Computed values

Task: estimate the r2SCAN+rVV10 result for the BeTe(110)/CuGaSe2(110) interface.
Answer: work of separation 1.17 J/m², shortest distance across 2.20 Å and interface dipole -0.0627 eV

Q: What does r2SCAN+rVV10 give for the AlN(10-10)/PbBrF(001) interface?
A: The work of separation is 0.564 J/m², the shortest distance across is 2.40 Å and the interface dipole is -0.274 eV.

Q: What does r2SCAN+rVV10 give for the Sc2O2S(0001)/Ge(111) interface?
A: The work of separation is 0.653 J/m², the shortest distance across is 2.02 Å and the interface dipole is -1.28 eV.

Q: What does r2SCAN+rVV10 give for Bi(0001) on CaSnO3(001) (orthorhombic perovskite structure) (remark: this method failed a lab check: a work of adhesion's change between two substrates)?
A: The work of separation is 0.470 J/m² and the work of adhesion (at most twice the metal's surface energy) is 0.470 J/m².

Task: estimate the r2SCAN+rVV10 result for the BaSb2O6(11-20)/monoclinic Ga2O3(100) interface.
Answer: work of separation 1.46 J/m², shortest distance across 1.89 Å and interface dipole 0.0757 eV

Task: estimate the r2SCAN+rVV10 result for the NaAlF4(010)/SrO(100) interface.
Answer: work of separation 0.709 J/m², shortest distance across 2.40 Å and interface dipole 0.0415 eV

Task: estimate the r2SCAN+rVV10 result for the Au(110)/FeRh(110) interface.
Answer: work of separation 3.11 J/m², shortest distance across 2.57 Å and contact potential 0.0552 eV

Task: estimate the r2SCAN+rVV10 result for Ba(110) on Ta2C(01−11) (anti-CdI2 structure).
Answer: work of separation 1.67 J/m², work of adhesion (at most twice the metal's surface energy) 0.798 J/m², contact angle 0 degrees and spacing 2.79 Å

Q: What does r2SCAN+rVV10 give for the Ga2AsP(001) [zincblende (100)]/MgTe(11-20) interface?
A: The work of separation is 0.888 J/m², the shortest distance across is 2.55 Å and the interface dipole is -0.370 eV.

Q: What does r2SCAN+rVV10 give for the CaS(100)/Na2O(111) interface?
A: The work of separation is 0.366 J/m², the shortest distance across is 2.30 Å and the interface dipole is 1.90 eV.

Q: What does r2SCAN+rVV10 give for I-4 InPS4(100) on P42/mnm TiO2(100)?
A: The work of separation is 0.380 J/m², the shortest distance across is 2.14 Å and the interface dipole is -0.306 eV.

Q: What does r2SCAN+rVV10 give for R-3m Ba2NF(10-14) on Cc Ga2Se3(010)?
A: The work of separation is 1.07 J/m², the shortest distance across is 1.81 Å and the interface dipole is -2.59 eV.

Q: What does r2SCAN+rVV10 give for the Fe(110)/TeO3(12-32) interface (remark: this method failed a lab check: work of separation)?
A: The work of separation is 4.09 J/m².

Task: estimate the r2SCAN+rVV10 result for R-3m Ba3As2O8(01-12) on I-42d CuInS2(110).
Answer: work of separation 0.829 J/m², shortest distance across 2.16 Å and interface dipole -2.00 eV

Q: What does r2SCAN+rVV10 give for the Ta(110)/YCuO2(10-10) interface (remark: this method failed a lab check: work of separation)?
A: The work of separation is 2.41 J/m².

Task: estimate the r2SCAN+rVV10 result for the VTc(100)/YP(100) interface.
Answer: work of separation 2.81 J/m², shortest distance across 2.41 Å and contact potential -0.0411 eV

Q: What does r2SCAN+rVV10 give for the Ni(100)/AlGaAs2(001) [zincblende (100)] interface (remark: this method failed a lab check: work of separation)?
A: The work of separation is 2.56 J/m².

Task: estimate the r2SCAN+rVV10 result for P63/mcm Ti5Si3(10-10) on P-3m1 Ba3MgNb2O9(11-20) (remark: this method failed a lab check: work of separation).
Answer: work of separation 2.57 J/m²

Task: estimate the r2SCAN+rVV10 result for the Si(110)/cubic GaN(110) interface.
Answer: work of separation 2.73 J/m², shortest distance across 1.78 Å and interface dipole 0.769 eV

Task: estimate the r2SCAN+rVV10 result for Fm-3m YSe(100) on Pnma PtSi(011).
Answer: work of separation 1.90 J/m², shortest distance across 2.72 Å and contact potential -2.29 eV

Q: What does r2SCAN+rVV10 give for the SrTiO3(110)/CuBr(110) interface?
A: The work of separation is 0.792 J/m², the shortest distance across is 1.91 Å and the interface dipole is -1.00 eV.

Q: What does r2SCAN+rVV10 give for the Mo(100)/SrSe(100) interface, fit 2 (remark: this method failed a lab check: work of separation)?
A: The work of separation is 1.24 J/m².

Task: estimate the r2SCAN+rVV10 result for I-42d CuGaTe2(110) on P-62m SrAs(10-10).
Answer: work of separation 1.04 J/m², shortest distance across 2.43 Å and interface dipole 1.78 eV

Task: estimate the r2SCAN+rVV10 result for the V2AlC(0001)/Pd2Si(0001) interface, fit 3.
Answer: work of separation 4.30 J/m², shortest distance across 2.49 Å and contact potential 0.501 eV

Task: estimate the r2SCAN+rVV10 result for the KSmS2(10-14)/ZnSe(110) interface.
Answer: work of separation 0.544 J/m², shortest distance across 2.40 Å and interface dipole -1.20 eV

Task: estimate the r2SCAN+rVV10 result for the PbSe(111)/MoSe2(0001) interface.
Answer: work of separation 0.271 J/m², shortest distance across 3.33 Å and interface dipole -0.168 eV

Q: What does r2SCAN+rVV10 give for the NaBiO3(0001)/tetragonal BaTiO3(100) interface?
A: The work of separation is 0.702 J/m², the shortest distance across is 2.14 Å and the interface dipole is -2.13 eV.

Q: What does r2SCAN+rVV10 give for P63/mmc C(0001) on P63/m Si3N4(10-10) (remark: this method failed a lab check: work of separation)?
A: The work of separation is 0.439 J/m².

Q: What does r2SCAN+rVV10 give for the Ag(100)/TiN(100) interface?
A: The work of separation is 1.59 J/m², the shortest distance across is 2.37 Å and the contact potential is 1.42 eV.

Task: estimate the r2SCAN+rVV10 result for the Sb(0001)/AcH2(111) interface.
Answer: work of separation 1.16 J/m², shortest distance across 3.46 Å and contact potential 1.70 eV

Q: What does r2SCAN+rVV10 give for the ZrMo2O8(20-1)/CdCl2(0001) interface?
A: The work of separation is 0.182 J/m², the shortest distance across is 2.93 Å and the interface dipole is 0.0988 eV.

Task: estimate the r2SCAN+rVV10 result for the LaCu2(0001)/LaRh(001) interface, fit 4.
Answer: work of separation 2.62 J/m², shortest distance across 2.42 Å and contact potential 1.24 eV